DFT results

[PET-MAD-S 1.6 (machine-learned potential)] tantalum tungsten selenide TaWSe4 [P-6m2, No. 187], neutral Se self-interstitial, 24-atom cell, from the pure elements (remark: doubtful: it includes the strain energy of another functional's geometry): formation energy E_f = 2.62 eV
[HSE06 hybrid DFT] Sc3Ni8In [P3m1]: enthalpy of formation = -0.39 eV per atom